{"compound": "non-polar orthorhombic (Pbcn) HfO2 with S on 3.12% of the anion sites", "system": "relaxed lattice, Hf32O62S2 simulation cell", "method": "r²SCAN+rVV10", "ECN of Hf": 5.7, "average bond length l_av of Hf [Å]": 2.086, "ECN of O": 2.9, "average bond length l_av of O [Å]": 2.084, "ECN of S": 3.7, "average bond length l_av of S [Å]": 2.514}
{"compound": "Sr4Hf3O10 (Ruddlesden-Popper)", "system": "pseudomorphic (001) layer, equibiaxial strain 0%, crystal symmetry P21/c", "method": "r²SCAN+rVV10", "remark": "not checked against measurements; the Ruddlesden-Popper cell can't hold tilts that may lower it", "ECoN(Hf)": 6, "maximum Hf displacement from the ideal position [Å]": 0.09, "maximum O displacement from the ideal position [Å]": 0.40}
{"compound": "polar orthorhombic Hf0.5Zr0.5O2 (S.G. 29, Pca21), 1.56% O site vacancies, uncompensated", "system": "epitaxially strained to the (111) plane of the polar phase at 0% biaxial strain, in its own lowest-energy orientation, single Hf16Zr16O63 SQS", "method": "r²SCAN+rVV10", "ECN of Hf": 6.8, "average bond length l_av of Hf [Å]": 2.133, "ECN of Zr": 6.5, "average bond length l_av of Zr [Å]": 2.143, "ECN of O": 3.4, "average bond length l_av of O [Å]": 2.137}